DFT results

Task: estimate the DFT (LDA) result for CdHg3Te4 (11-20) (space group R3m) (11.5 Å film).
Answer: ionization potential (IP) 5.1 eV

Q: What does LC-ωPBE give for Se substituting for Br (3-fold site) in Cs3Li2Br5 (space group Cm) (1 in 15)?
A: The calculated highest occupied to lowest unoccupied eigenvalue gap is 7.272 eV, the total spin magnetic moment of the cell is 1 μ_B and the largest single-site spin moment (m_max) is 0.595 μ_B.

Q: What does SCAN+rVV10 give for HfTiS4 (space group P21) (remark: doubtful: it includes the strain energy of another functional's geometry)?
A: The formation enthalpy is -1.6 eV/atom.

Task: estimate the PBEsol+D3(BJ) result for a 2D sheet of Li2TeI6 (space group R-3) (2 layers) (remark: doubtful).
Answer: average electron effective mass 0.60 m_e

Task: estimate the PET-OMat-S (machine-learned potential) result for Zr4FeAg (space group P4/mcc).
Answer: formation enthalpy -0.1 eV/atom

Task: estimate the DFT-PBEsol result for the Tl_Sn defect (next to 2 Ge, 1 Si and 1 Sn) in Sn3Ge3Si2 (space group Pm) (1 in 12).
Answer: energy of substitution 1.0 eV

Q: What does DFT-r2SCAN give for the Ti_Mo defect in tetragonal BaMoO4 (1 in 4)?
A: The energy of substitution is 2.5 eV.

Task: estimate the WC result for Mo2Mn3Co (space group R-3m).
Answer: electronic DOS in a window of about ±0.4 eV centered on the Fermi energy 1.191 states/eV per atom

Q: What does DFT-HSE06 give for cubic CaF2?
A: The cell length a is 5.478 Å, the mass per unit volume is 3.155 g/cm3, the nearest-neighbor distance averaged over all atoms is 2.372 Å and the average distance from Ca to its 8 nearest neighbors is 2.372 Å.
In experiments on CaF2 (Fm-3m), a = 5.46 Å (fluorite, 298 K) and the density is 3.18 g/cm³ (natural).

Q: What does MS0 give for CaMgInZn4 (space group I-4m2) (remark: doubtful: it includes the strain energy of another functional's geometry)?
A: The mixing enthalpy with respect to I4/mmm CaMg2Zn4 and I4/mmm CaIn2Zn4 is -31.62 meV/atom.

Task: estimate the DFT-HSE06 result for an Al substitutional on Bi in dreyerite (BiVO4) (site fraction 1/6).
Answer: calculated widest gap in the density of states around E_F 4.151 eV and calculated highest occupied to lowest unoccupied eigenvalue gap 4.151 eV

Task: estimate the PET-OMAD-S (machine-learned potential) result for Au6GeBi2 (0001) (space group P-3m1) (11.6 Å film).
Answer: surface energy 0.7 J m-2